First-principles data

With DFT (PBEsol), we obtain for CdI2O6 in P1 a highest piezoelectric coupling k² for thickness-shear vibration of 32.2 %, a largest thin-film transverse piezoelectric coefficient e31,f of 0.37 C m⁻² and a highest thin-film figure of merit for energy harvesting (e31,f²/ε) of 1.1 GPa. With DFT (PBEsol), we obtain for Na2ZnGeS4 in C2 a highest piezoelectric coupling k² for thickness-shear vibration of 16.6 %, a largest thin-film transverse piezoelectric coefficient e31,f of 0.83 C m⁻² and a highest thin-film figure of merit for energy harvesting (e31,f²/ε) of 7.2 GPa. With DFT (PBEsol), we obtain for Li2MoO4·H2O in P2_1 a highest piezoelectric coupling k² for thickness-shear vibration of 12.0 %, a largest thin-film transverse piezoelectric coefficient e31,f of 0.38 C m⁻² and a highest thin-film figure of merit for energy harvesting (e31,f²/ε) of 2.7 GPa. Calculations on Na2PdF6 in P321 with DFT (r2SCAN) yield a highest piezoelectric coupling k² for thickness-shear vibration of 0.5 %, a largest thin-film transverse piezoelectric coefficient e31,f of 0.08 C m⁻² and a highest thin-film figure of merit for energy harvesting (e31,f²/ε) of 0.2 GPa. Calculations on Na2SO4·H2O in P1 with DFT (PBEsol) yield a highest piezoelectric coupling k² for thickness-shear vibration of 11.0 %, a largest thin-film transverse piezoelectric coefficient e31,f of 0.34 C m⁻² and a highest thin-film figure of merit for energy harvesting (e31,f²/ε) of 2.6 GPa. Calculations on ZnCdSrO3 in Cc with DFT (PBEsol) yield a highest piezoelectric coupling k² for thickness-shear vibration of 48.5 %, a largest thin-film transverse piezoelectric coefficient e31,f of 2.56 C m⁻² and a highest thin-film figure of merit for energy harvesting (e31,f²/ε) of 41.6 GPa.